Simulation summary

ordered Mg<sub>0.5</sub>Zn<sub>0.5</sub>Se (P-4m2), As replacing Mg, an ordered alloy / r2SCAN+rVV10 / Q<sub>Bader</sub>(As), q = +2 0.66 e / Q<sub>Bader</sub>(As), q = +1 0.66 e / Q<sub>Bader</sub>(As), q = 0 0.41 e / Q<sub>Bader</sub>(As), q = -1 -0.02 e